Simulation summary

1. Mo(110), with half a layer of O in threefold hollows (2×1), intact adsorbed CO, coverage 0.89 per nm²: r2SCAN on r2SCAN+rVV10 geometries Φ (with adsorbate) 5.35 eV
2. clean Rh(111) surface, intact adsorbed Ru(EtCp)2, surface concentration Γ = 1.01 nm⁻²: r2SCAN on r2SCAN+rVV10 geometries (remark: partly dissociated, with a bond stretched by over 18%) Φ (with adsorbate) 3.46 eV